Computed values

Crystal & Case & Method & Remark & Result \\
\hline
Q³ α-cristobalite SiO2(101) surface (4.9 SiOH nm⁻²) & band of the O-H stretch of OH bonded to Si (one mode per cell) at the reacting site after the step O-HfCl3* + glycol → O-HfCl2(OCH2CH2OH)* + HCl (earlier: HfCl4 binds at O-H and loses Cl as HCl), computational cell 1.6 nm² in area & rev-vdW-DF2 & such values missed their lab check in r2SCAN+rVV10; the product may have lower forms & harmonic vibrational wavenumber ν̃ 3671 cm-1 \\
amorphous In-Zn oxide (In:Zn = 2:1) & O atom (bonded to 2 In and 2 Zn at 1.94 to 2.40 Å), defect-free, quenched sample 5 & LAK on r2SCAN geometries & such values missed their lab check; a learned potential made the glass & oxygen-17 quadrupolar coupling C_Q -2.46 MHz \\
bare Ag(111) & ordered monolayer of the amine C4H11N (R-NH2 → RNH2*, R = butyl), 3.97 molecules per nm², 2 per cell & rev-vdW-DF2 & this kind of calculation missed its lab check; such tilts were far too large; not every molecule is bonded to the surface & mean θ_tilt (tail axis to surface normal) 63.5 deg \\
interstitial O near the interface of amorphous ZrO2 on amorphous SiO2 & 0.6 Å into the amorphous ZrO2 from interface 1, bonded to 2 O at charge +2, bonded to 2 Si + 1 Zr at charge -2 & HSE06 & one site in one model; shallow levels aren't counted; includes a wider rearrangement of the stack; the defect moves or rebonds away from this site; its depth differs with its charge & stable charge state at the a-ZrO2 VBM 2 e; charge state of lowest formation energy at the conduction band minimum of amorphous ZrO2 -2 e \\